{"formula": "SnZrS2TeSe", "case": "sheet", "xc": "r2SCAN", "remark": "doubtful: it includes the strain energy of another functional's geometry", "energy of mixing from ZrSnS2Se2 and ZrSnS2Te2 as such sheets [meV/atom]": 4.284}